layered LiNiO₂ (space group R-3m, no. 166) | WC | near-Fermi-level density of states (DOS, window half-width ≈ 0.2 eV) 0.594 states/eV per atom | average electron speed at the Fermi level 1.642 10⁵ m/s | spin polarisation of the electronic states near the Fermi level 99.98 % | largest atomic spin magnetic moment 0.768 μB